Calculated properties

We ran r2SCAN on HSE06 geometries on the point defect Co<sub>Ga</sub> in wurtzite GaN (No. 186) (charge +1, spin 5/2, about C3v symmetry, nucleus: Ga with 4 N at 1.93 to 1.98 Å, 3.2 Å from the atom with the most spin, mean of 6 alike) and found that its ⁶⁹Ga quadrupolar coupling constant C<sub>Q</sub> is 13.1 MHz and its net spin within the atom's Voronoi cell is 0.011 electrons.

When the point defect C<sub>i</sub> in monoclinic Ga<sub>2</sub>O<sub>3</sub> (charge +1, spin 1/2, about C1 symmetry, nucleus: Ga with 6 O at 1.92 to 2.14 Å, 4.58 Å from the atom with the most spin) is calculated with DD-PBE0 on HSE06 geometries (remark: this charge is never the stable one), the ⁶⁹Ga quadrupolar coupling constant C<sub>Q</sub> is 13.2 MHz and the net spin within the atom's Voronoi cell is 0.004 electrons.